MnAu₅In (space group P4/mmm) by LDA -> density of states N(E) averaged over approximately EF ± 0.4 eV 0.451 states/eV per atom, spin polarisation near the Fermi level -27.69 %, largest single-site spin moment (m_max) 3.933 Bohr magnetons